Formula	Space group	Case	Theory	D(E) averaged from about 0.4 eV below to about 0.4 eV above E_F [states/eV per atom]
Cu3SbS4	Pmn21	Sc substituting for Cu (site 2 of 2), 1 in 12	WC	0.362